Task: estimate the OFR2 result for PtCu3Al4 in Im-3m.
Answer: mean density of states in a window of roughly ±0.2 eV centred on EF 0.203 states/eV per atom

Q: What does DFT (r2SCAN) give for NaLiZnTe₂ in P3m1, #156 (+1.5% (0001) biaxial strain)?
A: The volume per atom is 26.7 Å3/atom.

Q: What does MS-PBEl give for Sr₃PbHf₂O₉ in P3̄m1, #164?
A: The enthalpy of formation is -2.74 eV atom⁻¹.

Q: What does MACE-MPA-0 (machine-learned potential) give for CrMoC₂ in P6̄m2, #187?
A: The c44 is 118.5 GPa, the ν (Hill average) is 0.311, the polycrystalline P-wave velocity is 8.276 km/s, the S-wave velocity of the polycrystalline material is 4.333 km/s and the Debye temperature derived from elastic moduli is 682.5 K.